Relaxed structures from a DFT study of these cases:
- Sn on Ga's site with added H near the interface of amorphous HfO2 on amorphous InGaZnO4
- Sn on Ga's site near the interface of amorphous HfO2 on amorphous InGaZnO4

They can include metastable forms and reference structures, such as a clean host or a free molecule. Learned potentials proposed many of the starting structures, and made any amorphous part.

A periodic cell (Ga19Hf40In20O160SnZn20, charge +1), relaxed in r2SCAN:
260
Lattice="11 0 0 0 11 0 0 0 26.3517" pbc="T T T"
O 7.858 1.007 0.068
O 6.057 8.387 0.137
In 1.752 9.384 0.173
O 4.374 5.708 0.441
O 5.204 0.064 0.468
Ga 0.949 4.356 0.716
O 3.409 8.263 0.689
In 9.478 2.242 0.846
O 10.602 5.719 0.906
Zn 5.241 1.996 0.965
O 0.109 8.178 1.068
O 7.696 9.7 1.559
Zn 7.088 7.62 1.662
O 7.09 5.48 1.777
In 4.814 9.56 1.813
In 9.767 9.791 1.802
O 0.822 10.375 1.848
In 1.932 1.106 1.898
Zn 7.262 0.561 2.028
O 0.77 2.882 2
O 1.903 5.36 2.073
O 3.711 2.185 2.221
In 3.667 6.601 2.206
O 6.645 2.418 2.322
Sn 0.45 6.792 2.459
O 8.908 7.354 2.474
O 9.269 0.896 2.609
O 9.192 3.694 2.738
Zn 6.032 4.139 2.791
Ga 8.665 5.488 2.806
O 5.377 7.77 2.806
O 3.233 10.479 2.861
Zn 2.949 3.771 2.957
O 1.937 7.893 3.113
O 5.88 10.867 3.378
O 4.49 4.916 3.504
Ga 1.631 9.702 3.596
Zn 4.264 0.945 3.739
In 0.116 3.774 3.833
Zn 8.075 2.422 3.851
O 10.462 5.848 3.905
O 10.339 9.361 3.896
O 1.234 0.667 4.114
O 7.758 5.952 4.518
In 10.203 0.427 4.631
O 2 3.953 4.645
In 9.13 7.752 4.638
In 5.73 7.221 4.778
O 3.612 6.839 4.949
Ga 6.826 10.4 4.853
O 6.74 3.265 5.049
O 7.258 8.658 5.02
O 8.164 0.692 5.222
O 10.203 2.613 5.252
O 3.744 1.731 5.406
O 2.072 9.467 5.444
In 3.625 4.835 5.587
Ga 7.263 4.793 5.895
In 2.024 0.651 6.123
Zn 5.405 2.174 6.116
Ga 2.98 8.036 6.148
O 5.966 0.099 6.334
O 5.67 5.668 6.28
O 10.966 10.761 6.52
O 9.901 7.584 6.557
O 4.758 8.471 6.705
Zn 0.405 8.836 6.855
Ga 10.635 3.079 6.989
Ga 7.736 0.993 7.1
O 8.333 4.905 7.391
O 1.818 7.454 7.428
O 0.07 4.797 7.454
Ga 4.876 10.143 7.484
O 1.001 1.944 7.637
O 3.297 4.528 7.601
Ga 9.749 6.12 7.622
O 6.465 2.261 7.719
O 3.139 10.721 7.723
O 9.186 2.183 7.788
Zn 5.563 6.977 7.754
Zn 1.74 5.629 8.137
O 8.462 10.595 8.054
In 10.392 0.411 8.469
O 7.213 7.273 8.694
In 7.796 3.48 8.948
O 0.592 9.558 8.865
O 5.757 10.419 9.045
Zn 2.02 2.284 9.199
Ga 4.202 4.539 9.299
O 4.518 6.448 9.274
In 7.565 9.2 9.27
Ga 2.379 10.007 9.284
O 10.262 6.695 9.354
Zn 5.498 1.393 9.46
O 3.934 2.679 9.562
O 6.099 4.481 10.026
O 3.65 8.908 10.004
O 2.403 5.402 10.124
Ga 10.894 8.355 10.107
O 2.151 0.477 10.308
O 7.174 1.964 10.292
O 10.09 0.944 10.431
O 9.036 3.978 10.586
In 6.336 6.6 10.573
Ga 3.157 7.149 10.561
O 9.266 9.055 10.618
Ga 9.636 5.703 10.8
O 1.339 2.765 10.971
O 1.4 7.915 11.086
O 6.486 8.774 11.094
Ga 4.919 9.84 11.121
O 5.059 0.667 11.318
In 8.306 0.648 11.379
Zn 0.647 0.609 11.585
In 3.392 1.839 11.596
O 8.184 6.441 11.632
Zn 6.752 3.33 11.724
Ga 1.707 4.417 11.663
O 0.003 5.222 11.922
O 4.545 6.747 11.89
O 3.503 3.921 12.143
In 9.867 3.226 12.448
In 8.578 8.447 12.571
O 0.264 9.939 12.566
O 4.221 9.406 12.79
O 7.929 2.167 12.898
Ga 4.465 5.229 12.899
Ga 1.054 8.322 12.978
O 8.054 10.498 13.038
O 10.77 1.549 13.206
O 6.19 4.53 13.153
O 2.635 1 13.334
O 2.01 6.682 13.45
O 10.386 7.48 13.371
Zn 5.512 8.246 13.494
O 1.176 3.91 13.597
Zn 7.764 5.787 13.726
O 7.21 7.616 13.853
O 9.385 4.593 13.991
Zn 10.271 10.71 13.968
Hf 0.217 5.718 14.138
Zn 3.278 10.311 14.164
Hf 1.425 2.115 14.471
Hf 7.419 0.964 14.632
O 4.255 5.508 14.726
O 1.844 8.849 14.741
O 5.651 2.252 15.06
Hf 2.984 7.124 15.271
O 4.702 8.209 15.324
Hf 5.671 4.229 15.4
O 8.967 10.876 15.399
O 0.665 0.309 15.523
O 8.426 2.352 15.73
O 7.342 5.201 15.691
O 6.085 10.825 15.722
O 2.876 2.613 15.843
O 1.639 5.647 15.833
O 0.087 2.791 15.932
O 10.189 6.011 15.919
O 3.346 10.724 16.065
Hf 9.185 4.26 16.204
Hf 4.517 1.259 16.514
Hf 10 1.154 16.582
Hf 1.3 9.726 16.712
Hf 5.834 9.036 16.769
O 7.511 8.045 16.922
O 2.396 7.845 17.137
O 10.8 8.255 17.13
O 5.373 4.27 17.332
Hf 0.593 6.406 17.447
Hf 1.757 3.346 17.475
O 10.877 4.331 17.657
O 10.468 10.597 17.834
O 5.084 7.398 17.909
O 5.844 1.463 18.029
O 8.303 4.609 17.976
Hf 6.742 6.102 18.138
Hf 9.033 8.751 18.13
O 9.327 1.986 18.309
O 3.462 2.271 18.258
O 2.241 10.247 18.352
O 5.093 9.914 18.519
O 1.021 1.963 18.647
O 2.109 5.135 18.553
O 7.951 10.399 18.558
Hf 3.541 8.487 19.001
Hf 5.206 3.209 19.139
O 8.113 7.175 19.189
Hf 9.815 3.792 19.312
O 10.583 6.11 19.324
Hf 9.65 0.428 19.64
Hf 6.295 0.243 19.732
Hf 2.552 0.833 19.664
O 5.837 5.281 19.695
O 1.662 7.757 19.681
O 9.971 8.892 19.978
O 6.833 2.495 20.149
O 4.549 1.265 20.365
Hf 1.381 5.751 20.369
O 0.49 0.164 20.614
O 8.641 4.789 20.577
O 2.986 9.913 20.609
O 0.429 4.015 20.722
O 4.263 7.589 20.659
O 9.663 2.209 20.78
O 4.148 3.825 20.779
O 8.091 0.165 20.918
Hf 9.257 6.718 20.905
Hf 0.794 9.11 21.021
O 2.262 1.981 21.366
O 5.967 9.914 21.435
Hf 4.672 5.706 21.57
Hf 7.518 3.522 21.719
O 0.166 7.021 21.746
O 7.87 7.825 21.848
Hf 0.375 2.221 21.854
O 2.553 5.918 21.982
Hf 4.17 9.208 22.239
Hf 4.108 2.327 22.298
O 6.509 5.193 22.28
Hf 7.871 9.78 22.382
O 2.079 8.681 22.594
O 10.045 9.542 22.564
O 4.02 0.205 22.826
O 6.143 2.393 22.861
O 8.954 5.686 22.903
O 5.08 7.372 23.105
O 4.162 4.281 23.209
O 8.661 2.927 23.287
Hf 1.542 6.953 23.435
O 0.604 0.817 23.45
O 0.375 3.389 23.513
Hf 7.231 6.717 23.54
O 8.491 0.133 23.985
O 7.23 8.747 24.113
O 3.222 2.106 24.25
Hf 9.699 4.409 24.329
Hf 10.368 10.433 24.34
O 6.113 0.273 24.547
O 3.933 9.264 24.543
Hf 7.258 1.992 24.584
O 0.08 6.033 24.563
O 2.954 6.336 24.708
Hf 4.121 0.25 24.837
O 5.903 5.807 24.904
O 0.615 8.646 24.864
Hf 1.193 2.075 24.994
Hf 4.057 4.333 25.174
O 8.475 6.339 25.326
Hf 4.576 7.405 25.322
O 5.55 2.963 25.667
O 8.255 3.577 25.683
Hf 10.159 7.298 25.82
O 9.275 9.271 25.845
Hf 7.254 9.994 25.768
O 10.768 0.834 25.921
O 10.767 3.401 25.939
O 2.309 3.664 26.024
O 2.394 0.43 26.114
Zn 7.052 5.011 26.265

A periodic cell (Ga19Hf40In20O160SnZn20, charge +1), relaxed in HSE06:
260
Lattice="11 0 0 0 11 0 0 0 26.3517" pbc="T T T"
O 7.855 1.013 0.061
O 6.057 8.399 0.135
In 1.74 9.388 0.184
O 4.366 5.726 0.426
O 5.197 0.067 0.47
Ga 0.958 4.357 0.712
O 3.402 8.278 0.677
In 9.471 2.231 0.825
O 10.631 5.735 0.88
Zn 5.236 1.998 0.966
O 0.079 8.192 1.076
O 7.722 9.7 1.533
Zn 7.086 7.62 1.66
O 7.092 5.469 1.777
In 4.809 9.559 1.797
In 9.77 9.799 1.818
O 0.821 10.379 1.849
In 1.933 1.102 1.896
Zn 7.261 0.555 2.018
O 0.819 2.9 2.016
O 1.91 5.38 2.056
O 3.701 2.177 2.221
In 3.667 6.604 2.185
O 6.628 2.409 2.341
Sn 0.452 6.791 2.439
O 8.899 7.339 2.481
O 9.273 0.905 2.596
O 9.204 3.696 2.731
Zn 6.032 4.144 2.802
Ga 8.664 5.482 2.809
O 5.365 7.772 2.794
O 3.236 10.473 2.844
Zn 2.934 3.772 2.946
O 1.925 7.898 3.089
O 5.888 10.846 3.37
O 4.474 4.922 3.493
Ga 1.648 9.703 3.585
Zn 4.27 0.935 3.725
Zn 8.078 2.426 3.841
In 0.119 3.778 3.831
O 10.479 5.844 3.875
O 10.297 9.368 3.895
O 1.231 0.645 4.114
O 7.772 5.942 4.518
In 10.206 0.421 4.63
O 2 3.965 4.641
In 9.117 7.747 4.628
In 5.721 7.233 4.763
Ga 6.834 10.396 4.847
O 3.615 6.862 4.936
O 7.249 8.65 5.002
O 6.745 3.271 5.053
O 8.172 0.681 5.22
O 10.223 2.604 5.241
O 3.752 1.681 5.411
O 2.065 9.461 5.43
In 3.606 4.873 5.563
Ga 7.258 4.801 5.895
In 2.025 0.632 6.115
Zn 5.414 2.164 6.11
Ga 2.981 8.047 6.144
O 5.98 0.088 6.328
O 5.671 5.692 6.251
O 9.899 7.551 6.533
O 10.963 10.75 6.515
O 4.751 8.477 6.697
Zn 0.395 8.817 6.841
Ga 10.643 3.054 6.981
Ga 7.74 0.98 7.098
O 0.067 4.774 7.446
O 8.319 4.899 7.398
O 1.814 7.438 7.398
Ga 4.877 10.145 7.474
O 1.006 1.923 7.623
O 3.319 4.544 7.572
Ga 9.751 6.096 7.611
O 6.479 2.247 7.717
Zn 5.551 6.981 7.746
O 3.133 10.694 7.71
O 9.191 2.172 7.784
Zn 1.744 5.616 8.119
O 8.458 10.585 8.056
In 10.385 0.386 8.454
O 7.186 7.295 8.698
In 7.797 3.462 8.947
O 0.59 9.537 8.857
O 5.755 10.415 9.03
Zn 2.029 2.26 9.187
Ga 4.205 4.542 9.282
O 4.51 6.445 9.267
O 10.242 6.668 9.347
In 7.555 9.205 9.277
Ga 2.373 9.999 9.277
Zn 5.5 1.388 9.467
O 3.935 2.69 9.551
O 6.105 4.49 10.005
O 3.634 8.905 10.018
O 2.4 5.398 10.114
Ga 10.889 8.329 10.088
O 2.147 0.472 10.29
O 7.172 1.963 10.3
O 10.086 0.908 10.407
O 9.002 3.966 10.618
In 6.325 6.609 10.56
Ga 3.153 7.14 10.558
O 9.265 9.022 10.603
Ga 9.614 5.691 10.801
O 1.354 2.756 10.959
O 1.389 7.901 11.075
O 6.475 8.78 11.086
Ga 4.907 9.835 11.125
O 5.023 0.662 11.3
In 8.327 0.688 11.392
Zn 0.643 0.612 11.57
In 3.381 1.848 11.584
Ga 1.699 4.41 11.646
O 8.165 6.441 11.62
Zn 6.779 3.367 11.714
O 10.992 5.209 11.91
O 4.54 6.734 11.874
O 3.486 3.921 12.151
In 9.862 3.248 12.486
In 8.581 8.454 12.548
O 0.274 9.945 12.566
O 4.234 9.414 12.801
O 7.933 2.181 12.905
Ga 4.457 5.228 12.895
Ga 1.042 8.323 12.965
O 8.077 10.511 13.02
O 10.769 1.565 13.194
O 6.18 4.539 13.159
O 2.631 1.019 13.322
O 2.001 6.697 13.448
O 10.379 7.482 13.352
Zn 5.53 8.276 13.519
O 1.156 3.916 13.595
Zn 7.751 5.808 13.732
O 7.232 7.645 13.841
O 9.382 4.615 13.997
Zn 10.276 10.725 13.961
Hf 0.219 5.73 14.132
Zn 3.259 10.325 14.151
Hf 1.423 2.121 14.469
Hf 7.422 0.976 14.638
O 4.252 5.52 14.719
O 1.839 8.855 14.739
O 5.655 2.264 15.078
Hf 2.982 7.141 15.265
O 4.709 8.209 15.337
Hf 5.665 4.242 15.403
O 8.964 10.895 15.394
O 0.659 0.315 15.517
O 8.436 2.363 15.729
O 7.338 5.203 15.687
O 6.084 10.834 15.721
O 2.871 2.618 15.843
O 1.638 5.671 15.822
O 0.098 2.791 15.939
O 10.196 6.015 15.915
O 3.338 10.74 16.057
Hf 9.18 4.275 16.202
Hf 4.516 1.262 16.519
Hf 10.001 1.16 16.581
Hf 1.307 9.732 16.71
Hf 5.84 9.041 16.78
O 7.512 8.047 16.937
O 2.4 7.856 17.133
O 10.805 8.259 17.134
O 5.381 4.288 17.337
Hf 0.594 6.408 17.44
Hf 1.753 3.344 17.476
O 10.873 4.335 17.655
O 10.469 10.601 17.823
O 5.094 7.413 17.92
O 5.841 1.47 18.034
O 8.305 4.619 17.975
Hf 9.04 8.754 18.133
Hf 6.743 6.109 18.154
O 9.334 1.979 18.312
O 3.465 2.277 18.252
O 2.247 10.249 18.351
O 2.096 5.141 18.544
O 5.091 9.925 18.515
O 7.953 10.398 18.56
O 1.03 1.967 18.651
Hf 3.541 8.496 19.005
Hf 5.207 3.211 19.14
O 8.124 7.182 19.199
Hf 9.816 3.782 19.308
O 10.584 6.12 19.323
Hf 9.658 0.414 19.642
Hf 6.299 0.249 19.732
Hf 2.553 0.835 19.664
O 5.836 5.285 19.701
O 1.667 7.76 19.68
O 9.979 8.939 19.972
O 6.827 2.498 20.158
O 4.547 1.269 20.361
Hf 1.373 5.757 20.361
O 0.505 0.17 20.614
O 8.645 4.778 20.573
O 2.987 9.913 20.607
O 0.424 4.019 20.717
O 4.259 7.594 20.662
O 9.678 2.199 20.774
O 4.159 3.826 20.782
O 8.091 0.166 20.914
Hf 9.258 6.701 20.907
Hf 0.801 9.114 21.017
O 2.267 1.988 21.364
O 5.974 9.915 21.43
Hf 4.667 5.709 21.575
Hf 7.507 3.534 21.724
O 0.168 7.029 21.736
Hf 0.381 2.223 21.849
O 7.89 7.825 21.855
O 2.546 5.915 21.973
Hf 4.178 9.209 22.233
Hf 4.11 2.325 22.295
O 6.505 5.204 22.28
Hf 7.877 9.781 22.376
O 2.081 8.681 22.589
O 10.048 9.551 22.565
O 4.027 0.206 22.825
O 6.141 2.403 22.865
O 8.947 5.675 22.894
O 5.083 7.372 23.1
O 4.157 4.28 23.206
O 8.646 2.94 23.291
O 0.599 0.827 23.449
Hf 1.548 6.954 23.424
O 0.364 3.385 23.516
Hf 7.231 6.722 23.535
O 8.483 0.129 23.984
O 7.22 8.751 24.102
O 3.219 2.097 24.248
Hf 9.699 4.414 24.33
Hf 10.366 10.438 24.338
O 0.078 6.045 24.543
O 3.946 9.265 24.525
O 6.109 0.288 24.558
Hf 7.247 2.003 24.586
O 2.962 6.344 24.695
Hf 4.118 0.246 24.832
O 5.907 5.82 24.904
O 0.624 8.656 24.875
Hf 1.193 2.077 24.989
Hf 4.055 4.351 25.166
O 8.488 6.335 25.312
Hf 4.58 7.417 25.315
O 5.548 2.986 25.676
O 8.262 3.574 25.684
Hf 10.164 7.309 25.808
O 9.274 9.264 25.812
Hf 7.264 9.999 25.754
O 10.766 0.838 25.916
O 10.768 3.396 25.952
O 2.308 3.674 26.007
O 2.388 0.421 26.113
Zn 7.057 5.009 26.26

A periodic cell (Ga19Hf40In20O160SnZn20, charge +1), relaxed in HSE06:
260
Lattice="11 0 0 0 11 0 0 0 26.3517" pbc="T T T"
O 7.85 1.018 0.062
O 6.061 8.393 0.118
In 1.766 9.363 0.173
O 4.404 5.706 0.405
O 5.201 0.07 0.464
Ga 0.936 4.331 0.738
O 3.425 8.26 0.678
In 9.47 2.191 0.833
Zn 5.277 2.014 0.987
O 10.464 5.666 1.021
O 0.175 8.098 1.057
O 7.693 9.715 1.531
Zn 7.061 7.558 1.629
O 7.168 5.419 1.709
In 4.835 9.555 1.801
In 9.751 9.714 1.836
O 0.811 10.333 1.835
In 1.94 1.066 1.881
O 0.89 2.897 2.039
O 1.914 5.414 1.977
Zn 7.279 0.557 2.054
O 3.71 2.154 2.201
In 3.725 6.575 2.171
Ga 8.929 5.45 2.326
O 6.667 2.412 2.356
O 8.883 7.374 2.39
Sn 0.534 6.801 2.493
O 9.295 0.84 2.61
O 9.259 3.622 2.645
O 5.387 7.758 2.781
O 3.239 10.472 2.822
Zn 2.97 3.748 2.937
Zn 6.178 4.18 2.934
O 1.997 7.894 3.133
O 5.878 10.844 3.377
O 4.506 4.901 3.469
Ga 1.669 9.7 3.585
Zn 4.27 0.937 3.717
In 0.124 3.748 3.834
O 10.442 5.82 3.811
Zn 8.135 2.423 3.861
O 10.312 9.279 3.891
O 1.221 0.626 4.106
O 7.654 5.99 4.535
In 10.197 0.352 4.619
O 2.005 4.032 4.598
In 9.067 7.638 4.577
In 5.772 7.189 4.758
O 3.666 6.855 4.936
Ga 6.827 10.388 4.851
O 6.759 3.287 5.022
O 7.256 8.657 4.999
O 8.172 0.673 5.221
O 10.198 2.589 5.226
O 3.742 1.702 5.396
O 2.098 9.469 5.426
In 3.622 4.869 5.571
Ga 7.247 4.818 5.9
In 2.027 0.619 6.11
Zn 5.418 2.167 6.089
Ga 3.002 8.041 6.129
O 5.969 0.092 6.327
O 5.628 5.629 6.307
O 9.895 7.509 6.49
O 10.962 10.718 6.503
O 4.752 8.475 6.721
Zn 0.38 8.781 6.809
Ga 10.624 3.037 6.975
Ga 7.731 0.97 7.097
O 0.059 4.754 7.433
O 8.319 4.883 7.398
O 1.808 7.42 7.356
Ga 4.875 10.145 7.48
O 0.993 1.905 7.608
O 3.284 4.518 7.576
Ga 9.749 6.081 7.597
O 6.474 2.248 7.702
Zn 5.54 6.969 7.747
O 3.135 10.709 7.717
O 9.184 2.154 7.783
O 8.45 10.57 8.05
Zn 1.73 5.61 8.107
In 10.381 0.362 8.443
O 7.176 7.283 8.701
O 0.59 9.518 8.843
In 7.787 3.457 8.941
O 5.754 10.415 9.035
Zn 2.018 2.254 9.174
Ga 4.189 4.534 9.274
O 4.496 6.434 9.271
O 10.241 6.655 9.336
In 7.549 9.194 9.274
Ga 2.367 9.995 9.271
Zn 5.489 1.386 9.464
O 3.925 2.683 9.55
O 6.094 4.482 10.008
O 3.627 8.901 10.015
O 2.384 5.396 10.113
Ga 10.887 8.316 10.078
O 2.135 0.466 10.286
O 7.163 1.957 10.293
O 10.079 0.891 10.396
O 8.994 3.958 10.615
In 6.316 6.599 10.56
Ga 3.146 7.134 10.559
O 9.262 9.008 10.597
Ga 9.606 5.684 10.793
O 1.345 2.752 10.951
O 1.382 7.897 11.076
O 6.47 8.775 11.087
Ga 4.901 9.833 11.121
O 5.014 0.66 11.301
In 8.32 0.686 11.384
Zn 0.631 0.608 11.564
In 3.369 1.844 11.578
Ga 1.688 4.405 11.639
O 8.159 6.433 11.618
Zn 6.769 3.365 11.708
O 10.981 5.205 11.91
O 4.534 6.731 11.878
O 3.475 3.918 12.15
In 9.851 3.249 12.487
In 8.575 8.449 12.541
O 0.273 9.947 12.57
O 4.228 9.411 12.798
O 7.923 2.179 12.902
Ga 4.449 5.222 12.894
Ga 1.036 8.323 12.963
O 8.083 10.511 13.017
O 10.761 1.566 13.192
O 6.174 4.535 13.162
O 2.626 1.021 13.323
O 10.374 7.481 13.352
O 1.996 6.698 13.45
Zn 5.523 8.268 13.51
O 1.149 3.916 13.595
Zn 7.747 5.807 13.731
O 7.227 7.643 13.839
O 9.375 4.614 14.001
Zn 10.262 10.724 13.956
Hf 0.215 5.73 14.131
Zn 3.255 10.326 14.147
Hf 1.415 2.12 14.467
Hf 7.417 0.978 14.636
O 4.247 5.517 14.72
O 1.836 8.855 14.743
O 5.65 2.265 15.081
Hf 2.979 7.141 15.265
O 4.709 8.207 15.335
Hf 5.663 4.243 15.402
O 8.955 10.894 15.396
O 0.653 0.315 15.519
O 8.431 2.364 15.728
O 7.336 5.206 15.693
O 6.079 10.836 15.722
O 2.864 2.613 15.846
O 1.637 5.671 15.825
O 0.091 2.79 15.942
O 10.195 6.016 15.917
O 3.335 10.738 16.056
Hf 9.18 4.275 16.204
Hf 4.512 1.262 16.52
Hf 9.995 1.159 16.58
Hf 1.31 9.736 16.71
Hf 5.838 9.041 16.777
O 7.514 8.056 16.939
O 2.401 7.858 17.137
O 10.806 8.262 17.138
O 5.378 4.289 17.338
Hf 0.595 6.41 17.441
Hf 1.754 3.347 17.477
O 10.877 4.34 17.654
O 10.469 10.605 17.83
O 5.096 7.414 17.921
O 5.839 1.47 18.036
O 8.309 4.621 17.978
Hf 9.043 8.758 18.137
Hf 6.747 6.111 18.15
O 9.337 1.987 18.31
O 3.464 2.278 18.255
O 2.25 10.256 18.354
O 2.1 5.142 18.548
O 5.095 9.925 18.517
O 7.959 10.405 18.569
O 1.03 1.978 18.665
Hf 3.543 8.5 19.006
Hf 5.208 3.214 19.137
O 8.128 7.183 19.196
Hf 9.824 3.791 19.31
O 10.592 6.12 19.328
Hf 9.661 0.426 19.643
Hf 6.302 0.253 19.735
Hf 2.549 0.841 19.671
O 5.842 5.287 19.7
O 1.671 7.764 19.687
O 9.984 8.921 19.98
O 6.828 2.499 20.157
O 4.547 1.271 20.366
Hf 1.383 5.761 20.365
O 0.506 0.172 20.616
O 8.652 4.786 20.576
O 2.983 9.916 20.614
O 0.429 4.027 20.728
O 4.263 7.599 20.663
O 9.685 2.207 20.77
O 4.164 3.83 20.779
O 8.097 0.173 20.92
Hf 9.264 6.713 20.905
Hf 0.806 9.117 21.024
O 2.268 1.993 21.378
O 5.977 9.924 21.439
Hf 4.678 5.716 21.574
Hf 7.511 3.542 21.717
O 0.173 7.028 21.75
Hf 0.38 2.239 21.858
O 7.894 7.834 21.854
O 2.552 5.923 21.979
Hf 4.178 9.215 22.238
Hf 4.118 2.328 22.295
O 6.52 5.216 22.277
Hf 7.882 9.784 22.38
O 2.084 8.677 22.599
O 10.052 9.561 22.572
O 4.022 0.216 22.834
O 6.152 2.41 22.871
O 8.973 5.693 22.897
O 5.091 7.393 23.098
O 4.162 4.283 23.191
O 8.668 2.947 23.269
Hf 1.543 6.953 23.432
O 0.609 0.832 23.454
O 0.371 3.395 23.531
Hf 7.253 6.726 23.548
O 8.498 0.145 23.991
O 7.261 8.758 24.115
O 3.253 2.124 24.278
Hf 9.688 4.431 24.346
Hf 10.381 10.445 24.343
O 3.943 9.267 24.529
O 6.114 0.293 24.555
Hf 7.289 1.986 24.562
O 0.103 6.039 24.624
O 2.966 6.333 24.692
Hf 4.124 0.247 24.842
O 5.911 5.831 24.872
O 0.61 8.662 24.87
Hf 1.193 2.09 24.994
Hf 4.022 4.343 25.148
O 8.503 6.322 25.308
Hf 4.59 7.412 25.301
O 5.581 3.053 25.712
O 8.266 3.562 25.657
Hf 10.142 7.323 25.824
Hf 7.257 10.008 25.774
O 10.769 0.857 25.914
O 9.294 9.275 25.857
O 10.76 3.402 25.973
O 2.286 3.684 26.004
O 2.382 0.409 26.103
Zn 6.879 4.84 26.24
